| Crystal | Space group | Method | Remark | Result |
|---|---|---|---|---|
| MgZn$_{4}$Se$_{5}$ | P3m1 | HSE06 | - | calculated band-gap energy 2.51 eV |
| In$_{0.1875}$Al$_{0.125}$Ga$_{0.6875}$As$_{0.625}$P$_{0.375}$/Al$_{0.75}$Ga$_{0.25}$As$_{0.875}$P$_{0.125}$ (substrate: GaAs(001)) | - | HSE06 with spin–orbit coupling | - | CBO (Al$_{0.75}$Ga$_{0.25}$As$_{0.875}$P$_{0.125}$ − In$_{0.1875}$Al$_{0.125}$Ga$_{0.6875}$As$_{0.625}$P$_{0.375}$) 0.0474 eV; VBO (In$_{0.1875}$Al$_{0.125}$Ga$_{0.6875}$As$_{0.625}$P$_{0.375}$ − Al$_{0.75}$Ga$_{0.25}$As$_{0.875}$P$_{0.125}$) 0.262 eV; calculated band gap E$_{g}$ of In$_{0.1875}$Al$_{0.125}$Ga$_{0.6875}$As$_{0.625}$P$_{0.375}$ 1.64 eV; calculated band gap E$_{g}$ of Al$_{0.75}$Ga$_{0.25}$As$_{0.875}$P$_{0.125}$ 1.95 eV |
| NiSi$_{2}$(110) [Fm$\bar{3}$m] on top of LiRhO$_{2}$(0001) [R$\bar{3}$m] | - | r²SCAN+rVV10 | - | shortest film–substrate distance 2.59 Å; interface dipole 1.97 eV |
| P63/mmc Mg(0001) on Pmc21 InGaN2(010) [wurtzite (10-10)], fit 3 | - | r²SCAN+rVV10 | this method failed a lab check: work of separation | work of separation 1.87 J m-2 |